First-principles data

Formula & Method & Remark & log10 of the forward rate constant in s⁻¹ at 200 °C & log10 of the forward rate constant in s⁻¹ at 300 °C & log10 of the forward rate constant in s⁻¹ at 400 °C & log10 kb (s⁻¹ per site, unit coverages) at 300 °C \\
\hline
the reaction MoO((CH3)3CN)* → Mo((CH3)3CN)* + O* on Mo(321) & harmonic transition-state theory on optB88-vdW//rev-vdW-DF2 & the same calculation in rev-vdW-DF2 missed its lab check on barriers & 3.7 & 5.4 & 6.6 & 6.0 \\
decomposition of adsorbed CCHCC to adsorbed CHCC and adsorbed atomic carbon on the Ru(0001) surface & harmonic transition-state theory on RPBE//rev-vdW-DF2 & - & 1.9 & 3.8 & 5.2 & 3.0 \\